With r²SCAN+rVV10, we obtain for HfCl$_4$ on dehydrated amorphous SiO$_2$ with strained, exposed Si and 1.4 free OH/nm² (coverage 0.69 per nm², reacted: split into HfCl3 (on O) and Cl (on Si), 1 Hf-Cl bond opened) (remark: this method missed its lab check; one small patch, and a learned potential made the glass; the surface is metastable, as it has a lower form; other products may be lower) a ΔE$_{ads}$, reactive, from the gas phase (exothermic < 0) of -2.96 eV.
With HSE06-D3//r²SCAN+rVV10, we obtain for acetic acid adsorbed on Si(100)-(2×1), with one OH and one H on each dimer, and every OH on the same side of the row (coverage 0.85 per nm², reacted: 1 of its O on 1 Si, 1 of its C on 1 Si, inserted into a surface bond, and in the surface 1 Si-Si bond opened) (remark: not checked against measurements; other products may be lower) a ΔE$_{ads}$, reactive, from the gas phase (exothermic < 0) of -0.90 eV.